[PBEsol+DMFT at 600 K with a fixed double counting, paramagnetic] Fe₃LiNi₃P₃Si [No. 187]: paramagnet's gap by DMFT = 0.0 eV, mass enhancement by DMFT = 1.50, electronic heat capacity coefficient γ by DMFT, per formula unit = 21.5 mJ/(mol K²), largest instantaneous local moment along one axis by DMFT = 1.75 μB, paramagnet's largest lasting local moment along one axis by DMFT = 0.50 μB
[r2SCAN+DMFT at 600 K with a fixed double counting, paramagnetic] CMn₂ [No. 60], double counting: fixed, bands: r2scan, kelvin: 600: paramagnet's gap by DMFT = 0.0 eV, lasting local moment by DMFT = 1.58 μB, instantaneous local moment by DMFT = 2.48 μB
[r2SCAN+DMFT at 600 K, paramagnetic] N₆Sr₃Ti₂V [No. 129], double counting: following, bands: r2scan, kelvin: 600: paramagnet's gap by DMFT = 0.0 eV, paramagnet's largest lasting local moment along one axis by DMFT = 0.85 μB, largest instantaneous local moment along one axis by DMFT = 1.68 μB
[r2SCAN+DMFT at 600 K, paramagnetic] HfTi7MnB18 [R3m], double counting: following, bands: r2scan, kelvin: 600: paramagnet's gap by DMFT = 0.0 eV, paramagnet's largest lasting local moment along one axis by DMFT = 1.46 μB, largest instantaneous local moment along one axis by DMFT = 2.35 μB